DFT results

DFT-r2SCAN predicts that the point defect Vac_Ni (q = 0) in MoRu₂Ni (P4/mmm) (32 atoms per supercell) has a density of states within about 0.4 eV of the Fermi level of 0.829 states/eV per atom. DFT (LDA) gives the point defect Gaᵢ (q = 0) in Sc₇Ga₃N₂ (Cmmm) (24-atom supercell, referenced to the pure elements) (remark: doubtful: it includes the strain energy of another functional's geometry) a formation energy of 0.3 eV. PET-OMat-S (machine-learned potential) gives CsK₃Na₄Se₂Te₂ (I4mm) a transverse speed of sound in a polycrystal of 1.743 km/s and an elastic Debye temperature of 177.9 K. DFT-PBEsol gives the point defect Ti_Sc in NiAs-type scandium monotelluride (1/18 substitution) a density of states within about 0.4 eV of the Fermi level of 0.796 states/eV per atom, a spin polarisation near the Fermi level of 1.22 %, a net spin moment of the cell of 1.093 μB and a largest spin moment on one atom of 0.919 μB.